Simulation summary

| Formula | Case | Theory | Remark | Result |
|---|---|---|---|---|
| TiN (100), bare | reaction [C6H6N]* + Mo(CO)6 → [C6H6N]Mo(CO)5* + CO at a full inhibitor layer of aniline (bound by aniline → C6H6N* + ½ H2; 4.5 per nm²), less one molecule per cell,, in-plane cell area 1.78 nm², pressure of the gas 10 Pa | transition-state theory on r²SCAN+rVV10 | not checked against measurements; its electronic state is in doubt; with estimated vibrations | Arrhenius activation energy E_a with the adsorbed state as initial state, T = 250 °C 1.41 eV; base-10 logarithm of the Arrhenius A factor for reaction from the adsorbed precursor state in s⁻¹ at 250 °C 9.8; log10 of the rate constant from the adsorbed state in s⁻¹ at 250 °C -3.8 |
| aminated m-HfO₂(001) with 3.8 bridging NH₂/nm² and 3.8 bridging OH/nm² | reaction O-H* + HfCl4 → O-HfCl3* + HCl, in-plane cell area 1.06 nm², pressure of the gas 10 Pa | transition-state theory on HSE06-D3(BJ)//r²SCAN+rVV10 | r2SCAN+rVV10 missed its lab check on sticking probabilities; the slab has a lower form | Arrhenius activation energy E_a with the adsorbed state as initial state, T = 250 °C 1.07 eV; log10 of the rate constant from the adsorbed state in s⁻¹ at 250 °C 2.4; log10 of the rate constant of the reverse reaction in s⁻¹ at 250 °C 2.1; log10 of the probability of reaction per gas-surface collision at 250 °C 0.0 |
| amorphous SiO2 with 4.1 OH per nm² | reaction O-H* + AlH3(NMe3) → O-AlH2(NMe3)* + H2 (AlH3(NMe3) = trihydrido(trimethylamine)aluminium), 1.45 nm² cell, gas at 10 Pa | transition-state theory on optB88-vdW//r²SCAN+rVV10 | r2SCAN+rVV10 missed its lab check on sticking probabilities; one patch of a glass that a learned potential made; the slab has a lower form | Arrhenius activation energy E_a with the adsorbed state as initial state, T = 250 °C 0.38 eV; log10 of the rate constant from the adsorbed state in s⁻¹ at 250 °C 8.1; log10 of the rate constant of the reverse reaction in s⁻¹ at 250 °C -5.8; log10 of the probability of reaction per gas-surface collision at 250 °C 0.0 |